When electrons in BaMgH4 in Cmcm is calculated with HSE06 with spin–orbit coupling, the thermopower at 900 K for a doping level of 1e+18 cm⁻³ is -696 uV/K, the thermopower at 900 K for a doping level of 1e+19 cm⁻³ is -499 uV/K, the thermopower at 900 K for a doping level of 1e+20 cm⁻³ is -306 uV/K and the thermopower at 900 K for a doping level of 1e+21 cm⁻³ is -142 uV/K.
When LaVO4 in P4/nbm (at 300 K) is calculated with r²SCAN, the cubic anharmonic force as a percentage of the harmonic force at classical thermal displacements is 15, the four-phonon percentage of the total scattering rate of heat-carrying phonons is 4 and the percent of lattice heat conduction due to interband phonon tunneling is 6.
We ran r²SCAN on YbBO₃ (ytterbium borate) in R3̄c (at 300 K) and found that its median heat-carrier MFP is 29 nm, its median vg (heat carriers) is 2.8 km s⁻¹ and its median lifetime of heat-carrying phonons is 9.2 ps.
When BaSrVS₄ in P2₁/m is calculated with r2SCAN+rVV10, the r.m.s. amplitude of vibration of vanadium parallel to the a axis at 298 K is 0.104 Å, the rms displacement of V along the b axis at 298 K is 0.110 Å, the root-mean-square displacement of vanadium along the c axis at 298 K is 0.098 Å, the r.m.s. amplitude of vibration of sulfur parallel to the a axis at 298 K is 0.127 Å, the rms displacement of S along the b axis at 298 K is 0.144 Å and the root-mean-square displacement of sulfur along the c axis at 298 K is 0.118 Å.